{"compound": "Ag5AuGe2", "space_group": "Amm2, #38", "method": "r2SCAN-L", "remark": "doubtful: it includes the strain energy of another functional's geometry", "energy of mixing from Ag3Ge and Au3Ge in the P63/mmc structure [meV/atom]": -14.07}